Simulation summary

1. AgLuFr2Br6 (Fm-3m, No. 225): r2SCAN+rVV10 energy offset between the first and second valence bands 0.00 eV
2. Ti2CaF10 (C2, No. 5): r²SCAN energy offset between the first and second valence bands 0.02 eV
3. C2H6Br2S (P21/c, No. 14): r2SCAN+rVV10 energy offset between the first and second valence bands 0.00 eV
4. C20H14CdO10 (P-1, No. 2): r2SCAN+rVV10 energy offset between the first and second valence bands 0.07 eV